First-principles data

r2SCAN run on Mo4Co4GeSi3 (C2), As substituting for Si (site 1 of 2), 1 in 9 finished: mean density of states in a window of roughly ±0.4 eV centred on EF = 0.645 states/eV per atom